Computed values

According to r²SCAN, BaYAgS3 in Cmcm (T/K = 600) has a lattice thermal conductivity within one 100 nm grain (a) of 1.2 W/(m K), a lattice thermal conductivity within one 100 nm grain (b) of 0.53 W/(m K) and a lattice thermal conductivity within one 100 nm grain (c) of 0.77 W/(m K).